{"compound": "Ag3V4Ba3", "space_group": "P-1", "method": "r2SCAN", "ρ_calc [g/cm³]": 5.61, "decomposition energy (negative if stable) [meV per atom]": 67, "cohesive energy per atom [eV/atom]": 3.43, "electronic density of states at the Fermi level N(EF) [per eV per atom]": 0.97}
{"compound": "CrMnZnTe3", "space_group": "Pm", "method": "r²SCAN+rVV10", "ρ_calc [g/cm³]": 6.06, "decomposition energy (negative if stable) [meV per atom]": 110, "cohesive energy per atom [eV/atom]": 3.12, "electronic density of states at the Fermi level N(EF) [per eV per atom]": 0.31}
{"compound": "Mn2La3N6", "space_group": "I4/mmm", "method": "r2SCAN", "ρ_calc [g/cm³]": 6.75, "cohesive energy per atom [eV/atom]": 5.39, "electronic density of states at the Fermi level N(EF) [per eV per atom]": 0.35}
{"compound": "ZrCu2GeO6", "space_group": "Ibca", "method": "r2SCAN", "ρ_calc [g/cm³]": 5.91, "decomposition energy (negative if stable) [meV per atom]": 135, "cohesive energy per atom [eV/atom]": 5.29}
{"compound": "Ni2La3B2N3", "space_group": "I4/mmm", "method": "r2SCAN", "ρ_calc [g/cm³]": 7.06, "decomposition energy (negative if stable) [meV per atom]": 14, "cohesive energy per atom [eV/atom]": 5.93, "electronic density of states at the Fermi level N(EF) [per eV per atom]": 0.35, "measured": "density 6.942 g/cm³ (tetragonal, calculated from X-ray cell)"}
{"compound": "Mo3CaP", "space_group": "P-3m1", "method": "r2SCAN", "ρ_calc [g/cm³]": 6.28, "decomposition energy (negative if stable) [meV per atom]": 71, "cohesive energy per atom [eV/atom]": 4.94, "electronic density of states at the Fermi level N(EF) [per eV per atom]": 0.40}
{"compound": "In2Ge", "space_group": "P63/mmc", "method": "r2SCAN", "ρ_calc [g/cm³]": 6.61, "decomposition energy (negative if stable) [meV per atom]": 141, "cohesive energy per atom [eV/atom]": 2.75, "electronic density of states at the Fermi level N(EF) [per eV per atom]": 0.44}
{"compound": "Ti4ScLuLi8Te13", "space_group": "P3m1", "method": "r2SCAN", "ρ_calc [g/cm³]": 5.26, "decomposition energy (negative if stable) [meV per atom]": 50, "cohesive energy per atom [eV/atom]": 3.65, "electronic density of states at the Fermi level N(EF) [per eV per atom]": 0.24}